First-principles data

## OsMn2Si (space group Pmmm, orthorhombic), +2.4% biaxial strain in the (100) plane
DFT-PBEsol results
remark: doubtful
unit cell dimension a: 2.834 Å
length of lattice vector b: 4.119 Å
c: 4.205 Å
ρ: 11.10 g/cm^3
mean NN distance: 2.500 Å
smallest first-neighbour distance of osmium: 2.500 Å

## CrMoV2 (space group F-43m, cubic), +3% biaxial strain in the (001) plane
DFT (LDA) results
mean density of states in a window of roughly ±0.2 eV centred on EF: 0.857 states/eV per atom
average Fermi velocity: 4.969 10⁵ m/s
strain energy Es: 31.20 meV/atom
average in-plane stress (σxx + σyy)/2 (tensile > 0): 12.59 GPa